DFT results

[PBE0] cubic Y3LuNi4Sb4 (P-43m) (remark: doubtful: it includes the strain energy of another functional's geometry): mixing enthalpy with respect to F-43m LuNiSb and F-43m YNiSb = 1.213 meV atom⁻¹